First-principles data

Sr$_{3}$In$_{4}$Ge$_{2}$ (strontium indium germanide) (space group C2/m), (110) surface plane, 4.3 Å film
functional: PBEsol
workfunction: 3.13 eV

Ru$_{6}$NiAl$_{7}$ intermetallic (space group R$\bar{3}$), $\mathrm{Sn_{Al}}$ (next to 2 Ni and 6 Ru), 1 in 14
functional: r2SCAN
substitutional energy: 1.35 eV

MgWRh$_{2}$ intermetallic (space group P4/mmm)
functional: r²SCAN+SOC
calculated band-gap energy: 0.00 eV

CoCu8 (space group I4/mmm)
functional: PBEsol
volume per atom: 11.2 A^3/atom